Simulation summary

GGA-PBEsol run on TaNbCo3Ni (R3m) finished: ΔH_f = -0.2 eV/atom
B1WC run on N3WY (Pm), -1.2% biaxial strain in the (001) plane finished: theoretical E_g (direct) = 1.803 eV
SevenNet-l3i5 (machine-learned potential) run on PdPtSi2 (Pmn2_1) finished: average volume per atom = 15 A^3/atom
PET-OMAD-S (machine-learned potential) run on ordered In0.75Al0.25P0.5Sb0.5 (Cmm2) (remark: without LO-TO splitting) finished: ω_max(Γ) = 366 cm⁻¹